Task: estimate the PBEsol result for Ca₃NSb in Pm-3m.
Answer: calculated direct gap E_g,dir 0.333 eV

Q: What does PBEsol give for CsCl-type RhIn in Pm-3m?
A: The theoretical density is 11.15 g/cm3, the mean nearest-neighbor separation is 2.762 Å, the cell parameter a is 3.189 Å and the average distance from the Rh site to its 8 nearest neighbors is 2.762 Å.
As measured, it has a = 3.2 Å (CsCl type (B2)).